Calculations on χ-phase Re24Ti5 with PBEsol yield a density of states within about 0.4 eV of the Fermi level of 0.807 states/eV per atom.

Calculations on β-Bi2Pd (with -1.2% equibiaxial strain applied parallel to (001)) with vdW-DF-C09 yield a density of states within about 0.4 eV of the Fermi level of 0.384 states/eV per atom.

Calculations on the neutral O vacancy in OsO2 in P42/mnm, No. 136 (calculated in a cell of 24 atoms) with LDA yield a density of states within about 0.4 eV of the Fermi level of 0.649 states/eV per atom.

With PBEsol, we obtain for CoZnO2 in P-4m2, No. 115 a density of states within about 0.4 eV of the Fermi level of 0.281 states/eV per atom and a largest spin moment on one atom of 2.096 μB.

With LAK, we obtain for SnSi2CGe2 in P1 a density of states within about 0.4 eV of the Fermi level of 0.102 states/eV per atom.

With PW91, we obtain for HfNbCN in R3m a density of states within about 0.4 eV of the Fermi level of 0.316 states/eV per atom.

Calculations on the neutral Mg vacancy (next to 2 As and 10 Mg) in Mg6SnAs in Amm2, No. 38 (calculated in a cell of 32 atoms) with PBEsol yield a density of states within about 0.4 eV of the Fermi level of 0.362 states/eV per atom.

With PBEsol, we obtain for neutral Cs on the Rb site in Cs2RbAgF6 in Fm-3m, No. 225 (calculated in a cell of 40 atoms) (remark: doubtful: the average over energy may be far from the value at the Fermi level itself, and can even change the other way) a density of states within about 0.4 eV of the Fermi level of 0.530 states/eV per atom.

With PBE+D3(BJ), we obtain for Sb-site Te in ordered GaP0.5Sb0.5 in P3m1, No. 156 (1 of 9 replaced) (remark: doubtful) a density of states within about 0.4 eV of the Fermi level of 0.122 states/eV per atom.

With PBE, we obtain for ZrTa2Ga9 in C2/m a density of states within about 0.4 eV of the Fermi level of 0.216 states/eV per atom.

Calculations on P substituting for S in Pt2SSe2Te in Cm (1 in 6) with PBEsol yield a density of states within about 0.4 eV of the Fermi level of 0.272 states/eV per atom.

With PBE, we obtain for Nb-site Ta (site 2 of 3) in HfNb3Al2C2 in P3m1, No. 156 (1 of 12 replaced) a density of states within about 0.4 eV of the Fermi level of 0.351 states/eV per atom.

Calculations on Th-site Y (14-fold site) in Th3Al2 in P4/mbm, No. 127 (1 of 18 replaced) with AM05 (remark: doubtful: the cells may differ in a second way, such as a distortion that only some of them made, so their differences needn't come from the stated change) yield a density of states within about 0.4 eV of the Fermi level of 1.258 states/eV per atom.

With r2SCAN, we obtain for C-site P (site 3 of 3) in Hf6C5 in C2/m, No. 12 (1 of 15 replaced) a density of states within about 0.4 eV of the Fermi level of 0.236 states/eV per atom.

Calculations on TaWMoP3 in Amm2, No. 38 with r2SCAN+rVV10 yield a density of states within about 0.4 eV of the Fermi level of 0.390 states/eV per atom.

With r2SCAN, we obtain for C-site N (site 2 of 3) in Ti8C5 in R-3m, No. 166 (1 of 10 replaced) a density of states within about 0.4 eV of the Fermi level of 0.452 states/eV per atom.

With PBEsol, we obtain for the neutral Si vacancy (next to 3 Si and 1 Sn) in SnGeSi in P3m1, No. 156 (calculated in a cell of 24 atoms) a density of states within about 0.4 eV of the Fermi level of 0.301 states/eV per atom.

Calculations on ordered WAsI0.25Br0.75 in Pm, No. 6 with LDA yield a density of states within about 0.4 eV of the Fermi level of 0.458 states/eV per atom.

Calculations on P substituting for S (next to 3 W) in NbWS4 in P-6m2 (1 in 16) with PBE (remark: doubtful) yield a density of states within about 0.4 eV of the Fermi level of 0.465 states/eV per atom.

With PBEsol, we obtain for Si-site P (next to 4 C) in SiC in Pmma, No. 51 (1 of 16 replaced) a density of states within about 0.4 eV of the Fermi level of 0.204 states/eV per atom.

With PBE, we obtain for ordered Sn0.375Si0.5Ge0.125 in R3, No. 146 a density of states within about 0.4 eV of the Fermi level of 0.306 states/eV per atom and an energy of mixing from Sn3Ge5 and Sn3Si5 in the R3 structure of 11.56 meV/atom.

Calculations on Co-site Fe in Co2Al5 in C2/m, No. 12 (25% Fe substitution) with PBE yield a density of states within about 0.4 eV of the Fermi level of 0.445 states/eV per atom.

With PBEsol, we obtain for RuPdZnPb in P4mm, No. 99 a density of states within about 0.4 eV of the Fermi level of 0.487 states/eV per atom.

With r2SCAN, we obtain for a neutral N vacancy (next to 5 Nb and 1 Ta) in HfTaNb4N6 in Pm (24-atom cell) a density of states within about 0.4 eV of the Fermi level of 0.310 states/eV per atom.